Simulation summary

formula, symmetry, system, theory, remark, result, experimental value
SnSi2Ge3, I-4m2, under biaxial strain of +2% in the (001) plane, PBEsol, -, cell volume per atom 24 Å^3/atom, -
Ga4TeSeS2, P3m1, under biaxial strain of -3.6% in the (0001) plane, PBEsol0, "doubtful: the step to a band edge, which was taken from another method's bands, may not hold here", calculated bandgap energy 1.2 eV, -
Co2SnO5, C2/c, -, PBE+U, -, formation energy from the elements -1.5 eV/atom, -
Zn2PdAl, F-43m, -, PBEsol, -, formation energy from the elements -0.3 eV/atom, -
Ti6BC3, Amm2, -, r²SCAN+rVV10+SOC, -, formation energy from the elements -0.6 eV/atom, -
diamond (C), -, under biaxial strain of -1.5% in the (001) plane, PBE, without LO-TO splitting, ω_max(Γ) 1329 cm^-1, "unstrained C (diamond, Fd-3m): highest zone-centre phonon 1332 cm⁻¹ (single crystal, T2g, Raman)"
PdHfO3, R-3, -, AM05, doubtful: it includes the strain energy of another functional's geometry, formation energy from the elements -1.8 eV/atom, -
SnPt3S2Se6, -, nanosheet, PBE, -, cell parameter a 3.728 Å; b 12.88 Å; mean nearest-neighbour (NN) spacing 2.491 Å; distance between the outermost atomic planes 3.106 Å; shortest Se–neighbor distance in the first coordination shell 2.526 Å; longest Se–neighbour distance in the first coordination sphere 2.728 Å, -
WMo, Cmmm, "+2% biaxial strain in the (010) plane, other dimensions held", PBE, -, mean nearest-neighbour (NN) spacing 2.768 Å; shortest W–neighbor distance in the first coordination shell 2.768 Å; longest W–neighbour distance in the first coordination sphere 2.804 Å, -
Al4HfTiO10, Amm2, under biaxial strain of -1.2% in the (001) plane, r²SCAN, -, longest O–neighbour distance in the first coordination sphere 2.208 Å, -
rock-salt CaO, Fm-3m, under biaxial strain of +2% in the (001) plane, r²SCAN+D3(BJ)-ATM, -, E_strained − E_unstrained 8.507 meV atom⁻¹; mean biaxial stress (tension positive) 4.740 GPa, -
Rb2SnGeI6, P4/mmm, -, PBEsol, -, formation energy from the elements -1.0 eV/atom, -